DFT results

Calculations on NiPd₄In₅ (No. 123) (compare: mixture) with RPBE yield a RPBE band gap of 0.00 eV.
Calculations on Zr₅TiN₆ (No. 164) (compare: mixture) with RPBE yield a RPBE band gap of 0.00 eV.